{"formula": "low-density amorphous InGaZnO₄ (5.24 g/cm³)", "case": "Zn atom (bonded to 4 O at 1.88 to 2.05 Å), defect-free, quenched sample 2", "xc": "r2SCAN with semicore states", "remark": "such values missed their lab check; a learned potential made the glass", "quadrupole coupling C_Q of ⁶⁷Zn [MHz]": -27.8}